DFT results

crystal	space group	theory	result
rhombohedral MgCN2	#166	r2SCAN meta-GGA	mean phonon frequency (Mg) 291 cm-1; mean phonon frequency (C) 890 cm-1; mean phonon frequency (N) 605 cm-1
orthorhombic calcium gallium oxide Ca3Ga4O9	#35	r2SCAN meta-GGA	mean phonon frequency (Ca) 208 cm-1; mean phonon frequency (Ga) 251 cm-1; mean phonon frequency (O) 443 cm-1
CuInCr4Se8	F-43m	r2SCAN meta-GGA	mean phonon frequency 173 cm-1; Debye temperature of the mean phonon frequency 331 K; widest phonon gap 16 cm-1; zero point energy 32.1 meV/atom; isochoric specific heat at 298 K 0.321 J/(g K)
orthorhombic intermetallic Y3Pd	#62	r2SCAN meta-GGA	mean phonon frequency (Y) 113 cm-1; mean phonon frequency (Pd) 94 cm-1
trigonal Ge2Sb2Se5	#164	r²SCAN+rVV10	mean phonon frequency (Ge) 125 cm-1; mean phonon frequency (Sb) 94 cm-1; mean phonon frequency (Se) 118 cm-1
monoclinic Zn2Sn2As3N	#5	r2SCAN meta-GGA	mean phonon frequency (Zn) 148 cm-1; mean phonon frequency (Sn) 144 cm-1; mean phonon frequency (As) 174 cm-1; mean phonon frequency (N) 469 cm-1
monoclinic MnCO3	#13	r²SCAN+U	mean phonon frequency (Mn) 182 cm-1; mean phonon frequency (C) 1013 cm-1; mean phonon frequency (O) 513 cm-1
monoclinic sodium strontium chromium fluoride NaSrCrF6	#14	r²SCAN+U	mean phonon frequency (Na) 173 cm-1; mean phonon frequency (Sr) 137 cm-1; mean phonon frequency (Cr) 349 cm-1; mean phonon frequency (F) 287 cm-1
La3Os2O10	C2/m	r2SCAN meta-GGA	mean phonon frequency (La) 121 cm-1; mean phonon frequency (Os) 204 cm-1; mean phonon frequency (O) 425 cm-1
triclinic AgSO4·H2O	#2	r²SCAN+rVV10	mean phonon frequency (Ag) 133 cm-1; mean phonon frequency (H) 1677 cm-1; mean phonon frequency (S) 649 cm-1; mean phonon frequency (O) 484 cm-1
monoclinic BaB2S4	#9	r2SCAN meta-GGA	mean phonon frequency (Ba) 73 cm-1; mean phonon frequency (B) 629 cm-1; mean phonon frequency (S) 271 cm-1
monoclinic aluminum chloride AlCl3	#12	r²SCAN+rVV10	mean phonon frequency (Al) 308 cm-1; mean phonon frequency (Cl) 207 cm-1